Calculated properties

compound, symmetry, case, method, remark, threshold defect concentration (lowering the lattice thermal conductivity at 300 K by 10%) [cm⁻³], threshold defect concentration (lowering the lattice thermal conductivity at 300 K by 50%) [cm⁻³]
4H-SiC, P63mc, "Er on Si's site, 4H polytype, quasi-cubic (k) Si site, charge -1, no free-carrier scattering, averaged over directions", PBEsol (partly with r2SCAN force constants) + T-matrix and Boltzmann transport, "the same calculation in r2SCAN missed its lab check on dopants that give free carriers; the defect's scattering is probably a little low; from a small supercell, whose images affect the defect strongly", 1.5e+18, 2.9e+19
C, Fd-3m, "interstitial Ni, neutral", PBEsol (partly with r2SCAN force constants) + T-matrix and Boltzmann transport, "the same calculation in r2SCAN missed its lab check; from a small supercell, whose images affect the defect strongly", 1e+18, 1.4e+19
Si, -, "substitutional F dopant, charge-neutral, 1 unpaired spin, F relaxed off-center to an interstitial-like position next to a vacancy", PBEsol (partly with r2SCAN force constants) + T-matrix and Boltzmann transport, "the same calculation in r2SCAN missed its lab check; leaves out scattering by the defect's spin or reorientation; rough, as its spin state depends on the k-points; rough, as an atom is too loosely held to be harmonic", 8.6e+17, 2.3e+19
bixbyite In2O3, -, "C incorporated on the In sublattice, In site of point symmetry C2, +1 charge state, C displaced on relaxation to an interstitial-like position next to the vacated site, excluding scattering by free carriers", PBEsol (partly with r2SCAN force constants) + T-matrix and Boltzmann transport, "the same calculation in r2SCAN missed its lab check on dopants that give free carriers; the defect's scattering is probably a little low; rough, as an atom is too loosely held to be harmonic", 1.6e+19, 2.7e+20
zinc-blende GaAs, F-43m, "Mo on Ga's site, charge +1, 2 unpaired electrons, no free-carrier scattering", HSE06 (partly with r2SCAN force constants) + T-matrix and Boltzmann transport, "the same calculation in r2SCAN missed its lab check on dopants that give free carriers; the defect's scattering is probably a little low; leaves out scattering by the defect's spin or reorientation; from a small supercell, whose images affect the defect strongly", 2.4e+19, 3.6e+20
ZnInGaO4, R3m, "interstitial Mg atom, ordered cell, q = +2, no phonon-electron scattering, isotropic average", HSE06 (partly with r2SCAN force constants) + T-matrix and Boltzmann transport, "the same calculation in r2SCAN missed its lab check on dopants that give free carriers; the defect's scattering is probably a little low; the real, disordered material conducts heat much less well", 3.2e+19, 8e+20